crystal, space group, case, theory, remark, substitution energy [eV]
Al3B2P5, R3m, "Pb_Al defect (site 2 of 3), 1 in 9", HSE06, doubtful: it includes the strain energy of another functional's geometry, 3.68
In2Si2O7, C2/m, "Zr_In defect, 1 in 8", PBEsol, -, -3.63